Calculated properties

Formula, System, Functional, Remark, Result
"SiO2 (amorphous, OH coverage 4.1 nm⁻²)", "reaction O-H* + O-SiHMe(OEt)* → (O)2SiHMe* + EtOH (later ligand exchange; following O-H* + SiHMe(OEt)2 → O-SiHMe(OEt)* + EtOH; the grafted Si is bonded to one O of the surface), 1.45 nm² supercell", transition-state theory on HSE06-D3(BJ)//r2SCAN+rVV10, r2SCAN+rVV10 missed its lab check on barriers; one patch of a glass that a learned potential made; the reference surface relaxed to a lower form, decimal log of the per-second rate constant for surmounting the reaction barrier at 100 °C -7.1; decimal log of the per-second rate constant for surmounting the reaction barrier at 200 °C -3.1; decimal log of the per-second rate constant for surmounting the reaction barrier at 300 °C -0.5; decimal log of the per-second rate constant for surmounting the reaction barrier at 400 °C 1.3
"clean Si(111)-2x2, adatom model", "reaction PH2C(CH3)3(g) → PHC(CH3)3* + H* (dissociative adsorption; PHC(CH3)3 goes to the Si rest atom and H to the Si adatom) at an adatom and the nearest rest atom (bare Si and bare Si), 1.54 nm² surface cell", transition-state theory on r2SCAN+rVV10, this method missed its lab check on barriers; the path was followed in a higher electronic state; the surface has already gained unpaired spins, log10 of the rate constant in s⁻¹ from the adsorbed state at 400 °C 11.1; log10 of the rate constant in s⁻¹ from the adsorbed state at 600 °C 11.5; log10 of the rate constant in s⁻¹ from the adsorbed state at 800 °C 11.8; log10 of the rate constant in s⁻¹ from the adsorbed state at 1000 °C 12.0
"NH2/NH-terminated β-Si3N4(0001) (6.0 NH2/nm², 6.0 NH/nm²)", "etch step (*N)2(*NH)HfF + HF(g) + H2O(g) → (*N)2HfF2···*NH2 + H2O(g) (HF adding across the Hf-N back bond (to *NH), with H2O as the proton's relay; Hf in place of the reacting Si atom; the site also has a dative bond to *NH), 1.50 nm² surface cell", transition-state theory on HSE06-D3(BJ)//r2SCAN+rVV10, r2SCAN+rVV10 missed its lab check on barriers, log10 of the rate constant in s⁻¹ for reaction from the adsorbed state at 25 °C 2.8; log10 of the rate constant in s⁻¹ for reaction from the adsorbed state at 250 °C 7.3; log10 of the rate constant in s⁻¹ for reaction from the adsorbed state at 600 °C 9.7
H-terminated Ge(100)-(2×1) (one H per dimer atom), "etch step (*Ge)2Ge(OH)2 + H2O(g) + H2O(g) → (*Ge)Ge(OH)3 + *GeH + H2O(g) (H2O breaking the Ge-Ge back bond, with a second H2O as the proton's relay; once the site has reacted with 1 H2O), 1.28 nm² surface cell", transition-state theory on rev-vdW-DF2//r2SCAN+rVV10, r2SCAN+rVV10 missed its lab check on barriers, log10 of the rate constant in s⁻¹ for reaction from the adsorbed state at 25 °C -22.0; log10 of the rate constant in s⁻¹ for reaction from the adsorbed state at 250 °C -7.5; log10 of the rate constant in s⁻¹ for reaction from the adsorbed state at 600 °C 0.2
otherwise clean Si(001)-(2×1) surface, "reaction SiH2Cl* → SiH2* + Cl* (decomposition of an adsorbed fragment; the group's Cl moves to a surface Si atom that is three or more bonds from its site, and its Si atom bonds to a surface Si atom that is two bonds from its site) at the two atoms of one dimer (Ge-SiH2Cl and Ge-Cl), 2.36 nm² surface cell", transition-state theory on r2SCAN+rVV10, "this method missed its lab check on barriers; a state with two lone dangling bonds may have a lower, spin-polarized form; the reference surface relaxed to a lower form", log10 of k in 1/s for the activated step at a temperature of 400 °C 7.8; log10 of k in 1/s for the activated step at a temperature of 600 °C 8.7